Computed values

Experiment gives PdPS (Pbcn) a band gap of 1.4 eV (single crystal, 300 to 450 K, thermal gap, twice the activation energy, resistivity vs temperature). According to SCAN+rVV10, palladium phosphide sulfide (PdPS) (Pbcn, no. 60) has a computed band gap of 1.28 eV.

At the HSE level, Mg4SnGeO8 (F-43m, no. 216) shows a computed band gap of 4.52 eV.

According to r²SCAN, HfMnO4 (010) (P2/c, no. 13) (10.3 Å thick film) (remark: not the ground state) has a computed band gap of 1.29 eV.

At the r²SCAN level, the (010) surface of OsTe2 (Pnnm) (16.0 Å film) (remark: doubtful: the gap is so narrow that the bands may be crossed or inverted) shows a computed band gap of 0.03 eV.

According to HSE, MgNbCo2 (110) (P4/mmm, no. 123) (6.4 Å thick film) has a computed band gap of 0.00 eV.

At the HSE level, a (110) thin film of NbCu2 (film thickness ~10 Å, {100}-oriented with respect to the parent cubic axes) shows a computed band gap of 0.00 eV.

According to HSEsol, a (010) thin film of BeZnS2 (thickness ≈ 7 Å, indexed as {110} in the underlying cubic cell, Te substituted for the outermost S) has a computed band gap of 2.74 eV.

At the GGA-PBEsol level, the (110) surface of Mg3HfAu4 (P4/mmm) (6.9 Å film) shows a computed band gap of 0.00 eV.